Simulation summary

compound & symmetry & system & functional & remark & quadrupole coupling constant CQ of ³⁹K [MHz] \\
\hline
wurtzite GaN & P63mc & K on Ga's site, charge 0, spin 1, about Cs symmetry, nucleus: K with 5 N at 2.35 to 3.05 Å, part of the defect, 2.35 Å from the atom with the most spin & r²SCAN on HSE06 geometries & the sign means little, as η is near 1 & 3.73 \\